First-principles data

Crystal  Case  Functional  Force pulling the W back (at 15.08 fs) [eV/Å]  Force pulling the W back (at 31.74 fs) [eV/Å]  Force pulling the W back (at 47.96 fs) [eV/Å]  Force pulling the W back (at 70.16 fs) [eV/Å]  Force pulling the W back (at 95.94 fs) [eV/Å]  Force pulling the W back (at 122.73 fs) [eV/Å]
clean W(110) + 4.7 Cl/nm²  recoil ejection of W from the surface, kick along the outward normal to W, 10 W-W and 2 W-Cl bonds to the surface, 1.83 Å below the highest atom, 0.85 nm² cell at 0 K, one trajectory at 13.31 eV recoil  r2SCAN molecular dynamics  6.17  5.46  3.23  2.88  2.51  1.84